| crystal | case | method | remark | quadrupole coupling C_Q of ¹¹⁵In [MHz] | field-gradient asymmetry η |
|---|---|---|---|---|---|
| amorphous InGaZnO4 of low density (4.75 g/cm³) | In atom (bonded to 4 O; 3.88 Å from the defect) at interstitial H (charge -1; as a hydroxyl; nearest metals Zn at 2.6 Å, In at 2.8 Å, In at 2.8 Å, Zn at 2.9 Å and Zn at 3.1 Å) | DFT (r2SCAN) | such values missed their lab check, which had only other elements; a learned potential made the glass; it may ionize in a larger cell; metals trap two of the electrons, and in HSE06 such forms are almost never as stable as charge +1 | -272 | 0.23 |